{"compound": "TaW7", "space_group": "Im-3m", "method": "r2SCAN", "enthalpy of formation [eV/atom]": -0.1}
{"compound": "TiNb10VB24", "space_group": "P-6m2, #187", "method": "r2SCAN", "enthalpy of formation [eV/atom]": -0.8}
{"compound": "Ac2Si2S7", "space_group": "P-1", "method": "HSE06", "enthalpy of formation [eV/atom]": -1.6}
{"compound": "NaHf2Te3", "space_group": "P-6m2, #187", "method": "r2SCAN", "enthalpy of formation [eV/atom]": -0.8}